1. monoclinic Cd<sub>5</sub>ZnS<sub>6</sub> (space group Pm), In<sub>Cd</sub> (site 1 of 5), 1 out of 20: DFT (r2SCAN) lattice parameter along the a axis 7.144 angstrom, unit-cell edge length b 4.093 angstrom, c 10.05 angstrom, ΔV/V (per-atom volumes) 0.720 %
2. cubic ReAl<sub>12</sub> (space group Im-3): DFT (r2SCAN) lattice parameter along the a axis 7.481 angstrom, ρ<sub>calc</sub> 4.045 g/cc, nearest-neighbor distance averaged over all atoms 2.698 angstrom, smallest interatomic separation 2.698 angstrom; vs experiment: a = 7.528 Å (cubic), density 3.97 g/cm³ (X-ray)
3. trigonal CoAg<sub>3</sub>C<sub>6</sub>N<sub>6</sub> (space group P-31m): DFT (r2SCAN) lattice parameter along the a axis 6.658 angstrom, c 7.410 angstrom; vs experiment: a = 7.03, c = 7.13 Å (trigonal)
4. chalcopyrite AgGaS<sub>2</sub>, Zr<sub>Ga</sub>, 10% Zr doping: DFT (r2SCAN) lattice parameter along the a axis 5.745 angstrom, c 10.60 angstrom, mean distance between the dopant and its 4 nearest neighbours 2.463 angstrom, ΔV/V (per-atom volumes) 1.655 %
5. orthorhombic TaW<sub>3</sub>Se<sub>8</sub> (space group Imm2): r2SCAN+D3(BJ) lattice parameter along the a axis 3.337 angstrom, unit-cell edge length b 25.92 angstrom, c 5.782 angstrom
6. AuGaSe2 (space group P42/m): DFT (r2SCAN) lattice parameter along the a axis 6.203 angstrom, c 6.402 angstrom
7. L12 TaCo<sub>3</sub> (space group Pm-3m), Ru<sub>Ta</sub>, 1 out of 8: DFT (r2SCAN) lattice parameter along the a axis 3.591 angstrom, mean distance between the dopant and its 12 nearest neighbours 2.485 angstrom, ΔV/V (per-atom volumes) -0.794 %
8. VMo2S4 (space group P-1), Cr substituting for V, 1 in 4: DFT (PBEsol) lattice parameter along the a axis 3.145 angstrom, unit-cell edge length b 5.949 angstrom, c 6.480 angstrom, mean distance between the dopant and its 6 nearest neighbours 2.380 angstrom, ΔV/V (per-atom volumes) -0.005 %
9. triclinic RhSi<sub>3</sub>As<sub>2</sub> (space group P1), Pd<sub>Rh</sub> (site 2 of 2), 1 out of 6: DFT (r2SCAN) lattice parameter along the a axis 5.222 angstrom, unit-cell edge length b 5.705 angstrom, c 7.822 angstrom, mean distance between the dopant and its 6 nearest neighbours 2.489 angstrom, ΔV/V (per-atom volumes) 0.854 %
10. Zr3Ti3CoSe2 (space group P-62m), Cl substituting for Se, 8.33% Cl: DFT (r2SCAN) lattice parameter along the a axis 7.155 angstrom, c 3.497 angstrom, mean distance between the dopant and its 9 nearest neighbours 2.782 angstrom, ΔV/V (per-atom volumes) -0.316 %
11. cubic Ag<sub>3</sub>InTiSe<sub>4</sub> (space group P-43m): hybrid DFT (HSE06) lattice parameter along the a axis 6.394 angstrom, ρ<sub>calc</sub> 5.095 g/cc, nearest-neighbor distance averaged over all atoms 2.582 angstrom, avg. distance from Ag to its 4 NNs 2.673 angstrom
12. LiBa2AlS4 (space group P21/m), P substituting for S (site 1 of 3), 1 in 16: DFT (r2SCAN) lattice parameter along the a axis 7.229 angstrom, unit-cell edge length b 7.007 angstrom, c 8.301 angstrom, mean distance between the dopant and its 2 nearest neighbours 2.476 angstrom, ΔV/V (per-atom volumes) 0.728 %